Simulation summary

With PW91, we obtain for the tin cadmium zinc oxide SnCd2ZnO4 (P3m1) a density of states within about 0.2 eV of the Fermi level of 0.088 states/eV per atom.